Cs2O3SW in P-3, No. 147; r²SCAN; density ρ 4.65 g/cm3; energy relative to competing phases 37 meV/atom; cohesion energy 5.03 eV/atom
AlCuGa in F-43m, No. 216; r²SCAN; density ρ 5.70 g/cm3; energy relative to competing phases -7 meV/atom; cohesion energy 3.61 eV/atom; density of states at the Fermi level 0.25 per eV per atom
GeMn2O4 in Fd-3m, No. 227; r2SCAN+U; density ρ 5.22 g/cm3; energy relative to competing phases 6 meV/atom [experimental value: GeMn2O4 (δ, Sr2PbO4 type, Pbam): density = 5.68 g/cm³ (X-ray density)]
CoFeNi2 in P4/mmm, No. 123; r²SCAN; density ρ 8.89 g/cm3; energy relative to competing phases 27 meV/atom; cohesion energy 4.76 eV/atom; density of states at the Fermi level 0.50 per eV per atom
Dy2LiO6V in Pm, No. 6; r²SCAN; density ρ 6.28 g/cm3; energy relative to competing phases 152 meV/atom
CaCs2O6P2 in R-3m, No. 166; r2SCAN+rVV10; density ρ 4.34 g/cm3; energy relative to competing phases 0 meV/atom; cohesion energy 5.22 eV/atom
HgMoSe4W in P2_1/m, No. 11; r2SCAN+rVV10; density ρ 8.68 g/cm3; energy relative to competing phases 11 meV/atom; cohesion energy 4.26 eV/atom
W7N in I4/m; r²SCAN; density ρ 18.12 g/cm3; energy relative to competing phases 204 meV/atom; cohesion energy 7.49 eV/atom; density of states at the Fermi level 0.53 per eV per atom
CsFr2H3 in P-3m1, No. 164; r²SCAN; density ρ 5.43 g/cm3; energy relative to competing phases 25 meV/atom
AlO6Ta2 in P4_2/mnm, No. 136; r²SCAN; density ρ 8.36 g/cm3; energy relative to competing phases 34 meV/atom; cohesion energy 7.13 eV/atom
AuBa2LaO6 in Pmc2_1, No. 26; r²SCAN; density ρ 6.83 g/cm3; energy relative to competing phases 55 meV/atom; cohesion energy 5.06 eV/atom
O4PtZr in Cmmm, No. 65; r²SCAN; density ρ 8.14 g/cm3; energy relative to competing phases 65 meV/atom; cohesion energy 5.91 eV/atom
AcKTe2 in P6_3/mmc, No. 194; r2SCAN+rVV10; density ρ 5.27 g/cm3; energy relative to competing phases 14 meV/atom; cohesion energy 4.19 eV/atom
Au3BiCaHg in R3m, No. 160; r²SCAN; density ρ 13.04 g/cm3; energy relative to competing phases 47 meV/atom; cohesion energy 2.89 eV/atom; density of states at the Fermi level 0.06 per eV per atom
CaO4W in C2/m, No. 12; r²SCAN; density ρ 4.74 g/cm3; energy relative to competing phases 76 meV/atom; cohesion energy 6.35 eV/atom [experimental value: CaO4W (scheelite, I41/a): density = 6 g/cm³ (specific gravity)]
BiInSe in Pnma, No. 62; r2SCAN+rVV10; density ρ 7.27 g/cm3; cohesion energy 3.08 eV/atom
Al3CdN5Si in P2_1, No. 4; r2SCAN+rVV10; density ρ 4.42 g/cm3; energy relative to competing phases 39 meV/atom; cohesion energy 5.42 eV/atom
BiLu3Mo2O12 in P2_1/c, No. 14; r2SCAN+U; density ρ 8.36 g/cm3; energy relative to competing phases 18 meV/atom
ordered CdSe0.5S0.5 in P-4m2, No. 115; r²SCAN; density ρ 5.15 g/cm3; energy relative to competing phases 7 meV/atom; cohesion energy 2.69 eV/atom
As2CuTe2 in R-3m, No. 166; rev-vdW-DF2; density ρ 6.48 g/cm3; density of states at the Fermi level 0.67 per eV per atom
Se4Y3 in Cmmm, No. 65; r2SCAN+rVV10; density ρ 5.19 g/cm3; energy relative to competing phases -4 meV/atom; cohesion energy 5.59 eV/atom; density of states at the Fermi level 0.24 per eV per atom
Cu3ZnMnS5 in R3m; r²SCAN; density ρ 4.26 g/cm3; energy relative to competing phases 34 meV/atom; cohesion energy 3.68 eV/atom; density of states at the Fermi level 0.50 per eV per atom
Cu5NiGa2S8 in P-42m; r²SCAN; density ρ 4.49 g/cm3; energy relative to competing phases 26 meV/atom; cohesion energy 3.85 eV/atom; density of states at the Fermi level 0.30 per eV per atom
O2V(M1); r2SCAN+U; density ρ 4.64 g/cm3; energy relative to competing phases 9 meV/atom [experimental value: density = 4.654 g/cm³]
CuO3Ra2 in Cmcm, No. 63; r2SCAN+U; density ρ 8.50 g/cm3; energy relative to competing phases 73 meV/atom
LiInSi2N4 in I-4; r²SCAN; density ρ 4.50 g/cm3; energy relative to competing phases 13 meV/atom; cohesion energy 5.06 eV/atom
Cu2LiMn6Te9 in P3m1, No. 156; r²SCAN; density ρ 6.04 g/cm3; energy relative to competing phases 72 meV/atom; cohesion energy 3.19 eV/atom; density of states at the Fermi level 0.49 per eV per atom
BeLi2SnTe4 in I-4, No. 82; r2SCAN+rVV10; density ρ 4.64 g/cm3; energy relative to competing phases 6 meV/atom; cohesion energy 3.20 eV/atom
LiN6TaW3 in P6_322, No. 182; r²SCAN; density ρ 12.21 g/cm3; cohesion energy 6.61 eV/atom
HfIr4Sn4Ta3 in P-43m, No. 215; r²SCAN; density ρ 13.51 g/cm3; energy relative to competing phases 10 meV/atom; cohesion energy 6.63 eV/atom; density of states at the Fermi level 0.80 per eV per atom
Au5Ga8K in P-3m1, No. 164; r²SCAN; density ρ 8.79 g/cm3; energy relative to competing phases 50 meV/atom; cohesion energy 3.13 eV/atom; density of states at the Fermi level 0.26 per eV per atom
CsRb3Ir4Ta4O24 in C2; r²SCAN; density ρ 6.85 g/cm3; energy relative to competing phases 15 meV/atom; cohesion energy 5.56 eV/atom